{"compound": "Sc4FeAu3", "space_group": "P4/mmm", "method": "r²SCAN", "magnon bandwidth [meV]": 419}
{"compound": "V2MoCr", "space_group": "Imm2, orthorhombic", "method": "r²SCAN", "magnon bandwidth [meV]": 672}
{"compound": "Cu2Pd3O8", "space_group": "C2/m", "method": "r²SCAN", "magnon bandwidth [meV]": 107, "highest magnon speed [km/s]": 44}
{"compound": "hexavanadium tridecaoxide", "space_group": "C2/m, monoclinic", "method": "r²SCAN", "magnon bandwidth [meV]": 942, "spin-wave stiffness coefficient [meV Å²]": 209, "exchange stiffness parameter [pJ/m]": 1.5}
{"compound": "europium(II) thiocyanate", "space_group": "C2/c, monoclinic", "method": "r²SCAN+U", "magnon bandwidth [meV]": 0.51}
{"compound": "Hf2TiIn3", "space_group": "Cmmm, orthorhombic", "method": "r²SCAN", "magnon bandwidth [meV]": 299, "highest magnon speed [km/s]": 100, "min. magnon speed [km/s]": 84}
{"compound": "ScTi5", "space_group": "C2/c, monoclinic", "method": "r²SCAN", "magnon bandwidth [meV]": 251, "min. magnon speed [km/s]": 21}
{"compound": "Cs3KHg2F9", "space_group": "P-3m1", "method": "r²SCAN", "magnon bandwidth [meV]": 1150}
{"compound": "TiVCoAl", "space_group": "F-43m, cubic", "method": "r²SCAN", "magnon bandwidth [meV]": 319}
{"compound": "Ti3NbMn2", "space_group": "P4/mmm", "method": "r²SCAN", "magnon bandwidth [meV]": 420}
{"compound": "Sc12Co6Rh", "space_group": "Im-3, cubic", "method": "r²SCAN", "magnon bandwidth [meV]": 297}
{"compound": "ZnV2O4", "space_group": "I41/a, tetragonal", "method": "r²SCAN", "magnon bandwidth [meV]": 84}